BaO8V3 [No. 11]
functional: r²SCAN+U
main component Vzz of the EFG tensor at Ba: -5.19 ×10²¹ V/m²
asymmetry parameter η of the Ba EFG tensor: 0.17
magnitude of CQ(Ba): 29.6 MHz
highest nuclear quadrupole resonance frequency of barium: 14.9 MHz